Simulation summary

baddeleyite-type HfO2, W_Hf-Zr_Hf, charge +1, spin 1/2, about C1 symmetry, nucleus: Hf with 7 O at 2.03 to 2.24 Å, 3.3 Å from the atom with the most spin by DD-PBE0 on HSE06 geometries (remark: hardly checked against measurements for such a metal; the isotropic part lacks core polarization) → ¹⁷⁷Hf isotropic hyperfine parameter a_iso 9.80 MHz, ¹⁷⁷Hf dipolar HFC A_dip (A∥ = A_iso + 2A_dip) 0.48 MHz
ordered Hf0.5Zr0.5O2 (#7), Si_Hf-Ta_Hf, polar orthorhombic phase, Hf and Zr in alternate (001) planes, charge 0, spin 1/2, about C1 symmetry, nucleus: Hf with 7 O at 2.03 to 2.29 Å, 3.74 Å from the atom with the most spin by DD-PBE0 on HSE06 geometries (remark: hardly checked against measurements for such a metal; this charge is never the stable one; the isotropic part lacks core polarization) → ¹⁷⁷Hf isotropic hyperfine parameter a_iso 1.84 MHz, ¹⁷⁷Hf dipolar HFC A_dip (A∥ = A_iso + 2A_dip) 0.41 MHz
bixbyite In2O3 (Ia-3), Hf on In's site next to Zn on In's site, charge +1, spin 1/2, on the In site with 6 O at a mean 2.19 Å and the In site with 6 O at a mean 2.19 Å, about C1 symmetry, nucleus: Hf with 6 O at 2.04 to 2.20 Å, part of the defect, 5.07 Å from the atom with the most spin by PBEsol on HSE06 geometries (remark: a lower, rearranged state exists; the isotropic part lacks core polarization) → ¹⁷⁷Hf isotropic hyperfine parameter a_iso -1.08 MHz, ¹⁷⁷Hf dipolar HFC A_dip (A∥ = A_iso + 2A_dip) 0.02 MHz
α-quartz GeO2 (#152), Hf_Ge-v_Ge, charge -1, spin 1/2, about C1 symmetry, nucleus: Hf with 6 O at 1.97 to 2.57 Å, part of the defect, 2.57 Å from the atom with the most spin by HSE06 hybrid DFT (remark: the isotropic part lacks core polarization) → ¹⁷⁷Hf isotropic hyperfine parameter a_iso -4.85 MHz, ¹⁷⁷Hf dipolar HFC A_dip (A∥ = A_iso + 2A_dip) -0.22 MHz
HfSiO4 (I41/amd), F on O's site next to a vacancy of O, charge -2, spin 1/2, about Cs symmetry, nucleus: Hf with 7 O at 2.20 to 2.72 Å and 1 Si at 2.51 Å, with the most spin by r2SCAN on HSE06 geometries (remark: hardly checked against measurements for such a metal; the orbital term is left out, and may be large; the isotropic part lacks core polarization) → ¹⁷⁷Hf isotropic hyperfine parameter a_iso -50.8 MHz, ¹⁷⁷Hf dipolar HFC A_dip (A∥ = A_iso + 2A_dip) -9.66 MHz
alpha-quartz SiO2 (#154), Hf_Si-N_O, charge +2, spin 1/2, about C1 symmetry, nucleus: Hf with 5 O at 1.87 to 2.47 Å and 1 N at 2.15 Å, part of the defect, 2.15 Å from the atom with the most spin by HSE06 hybrid DFT (remark: the isotropic part lacks core polarization) → ¹⁷⁷Hf isotropic hyperfine parameter a_iso -25.3 MHz, ¹⁷⁷Hf dipolar HFC A_dip (A∥ = A_iso + 2A_dip) 1.87 MHz
monoclinic ZrO2 (#14), Hf_Zr-O_i, charge -1, spin 1/2, about C1 symmetry, nucleus: Hf with 7 O at 2.05 to 2.26 Å, part of the defect, 3.23 Å from the atom with the most spin by DD-PBE0 on HSE06 geometries (remark: this charge is never the stable one; the isotropic part lacks core polarization) → ¹⁷⁷Hf isotropic hyperfine parameter a_iso -10.2 MHz, ¹⁷⁷Hf dipolar HFC A_dip (A∥ = A_iso + 2A_dip) -0.37 MHz
AlN, Hf_Al-Y_Al, charge 0, spin 1/2, about C1 symmetry, nucleus: Hf with 4 N at 2.02 to 2.10 Å, part of the defect and with the most spin by r2SCAN on HSE06 geometries (remark: hardly checked against measurements for such a metal; the orbital term is left out, and may be large; the isotropic part lacks core polarization) → ¹⁷⁷Hf isotropic hyperfine parameter a_iso 113 MHz, ¹⁷⁷Hf dipolar HFC A_dip (A∥ = A_iso + 2A_dip) 24.6 MHz